Computed values

formula & symmetry & functional & atomic volume [Å3/atom] \\
\hline
Ta2Cr3Fe & R-3m & PBEsol & 13.2 \\